{"formula": "Ni2GeO4", "sg": "Fd-3m", "case": "+2% biaxial strain in the (001) plane", "xc": "PBEsol0", "maximum local spin moment [Bohr magnetons]": 1.727, "strain energy per atom [meV/atom]": 7.935, "mean biaxial stress (tension positive) [GPa]": 6.400, "measured": "unstrained Ni2GeO4 (cubic, Fd-3m): ordered moment 2.2 μB (for Ni, 4.2 K)"}
{"formula": "Cl2O2ScV", "sg": "Pmm2, no. 25", "xc": "r²SCAN+D3(BJ)", "maximum local spin moment [Bohr magnetons]": 1.653, "energy of mixing ΔE_mix (reference states: ScOCl and VOCl, both in space group Pmmn) [meV/atom]": 20.28}